Computed values

crystal  space group  system  functional  result
ordered Ga$_{0.5}$Al$_{0.5}$As$_{0.25}$P$_{0.75}$  Fmm2, orthorhombic  -  GFN1-xTB (tight binding)  incompressibility 62 GPa
NbTi3Si2Ge2  Pm  Ga substituting for Si (site 1 of 2), 1 in 8  DFT (PBE)  unit cell dimension a 4.567 Å; unit-cell parameter b 3.640 Å; length of lattice vector c 7.602 Å; average distance from the dopant site to its 12 nearest neighbors 2.848 Å; relative change in mean atomic volume 0.264 %
HfTiO4  P2/c  (001) surface, 7.6 Å film  DFT (PBEsol)  calculated smallest valence-to-conduction band gap at the same k-point 2.381 eV
Zr$_{2}$CN  Pmmm, orthorhombic  $\mathrm{O_{N}}$ defect, under +3% of biaxial strain in the (100) plane ({110} on the underlying cubic axes), 1 in 8  DFT (PBEsol)  substitutional energy -1.8 eV